Simulation summary

With PET-MAD-S 1.6 (machine-learned potential), we obtain for CaAs [P63/mmc] (initial structure: wurtzite) an E_form of -0.76 eV/atom. With PET-MAD-S 1.6 (machine-learned potential), we obtain for Li3LaAs2 [P-3m1] an E_form of -1.17 eV/atom.